Calculations on bismuth cluster containing 4 atoms, supported on platinum(111) (lowest-energy isomer identified, without surface reaction) with r²SCAN+rVV10 (remark: this method missed its lab check; a larger cell may hold a lower, longer shape; the program warned about an electronic state) yield a single-atom removal energy, referenced to an isolated adatom on the surface of -0.38 eV. Calculations on titanium cluster containing 3 atoms, supported on rhodium(111) (lowest-energy isomer identified, without surface reaction) with r²SCAN+rVV10 (remark: this method missed its lab check; rests on an intact structure that is metastable against reacting with the surface; the slab's magnetism may be an artefact) yield a single-atom removal energy, referenced to an isolated adatom on the surface of -0.38 eV. Calculations on Ti_4/ML-WS₂ (ML = monolayer) (lowest-energy isomer identified, without surface reaction) with r²SCAN+rVV10 (remark: this method missed its lab check; the intact adatom is only metastable; rests on an intact structure that is metastable against reacting with the surface) yield a single-atom removal energy, referenced to an isolated adatom on the surface of 1.11 eV.